Computed values

[r2SCAN+rVV10] amorphous SiO₂ surface carrying 4.1 × 10¹⁴ OH/cm², band of the bend of OH bonded to Si (mixed with the Si-O stretch of OH bonded to Si; the lower in wavenumber of 2 such; one mode per cell) at the reacting site before the step O-H* + O-SiCl3* → (O)2SiCl2* + HCl (earlier: SiCl4 binds at O-H and loses Cl as HCl), lateral cell size 1.5 nm² (remark: not checked against measurements; one small patch, and a learned potential made the glass): I_IR per cell (E ⊥ surface) = 130 km/mol
[r2SCAN+rVV10] clean Si(100)-p(2×2) with buckled dimers, band of the symmetric Si-C stretch of CH3 bonded to Si (one mode per cell) at the reacting site after the step SiMe3(NMe2) → SiMe3* + NMe2*, lateral cell size 1.2 nm² (remark: not checked against measurements; this method's intensities are noisy on Si and Ge, and weak ones by twofold or more; the product may have lower forms): I_IR per cell (E ⊥ surface) = 2.3 km/mol